Simulation summary

Y₃O [R3̄c, rhombohedral] | revTPSS | density of states within about 0.4 eV of the Fermi energy: 1.084 states/eV per atom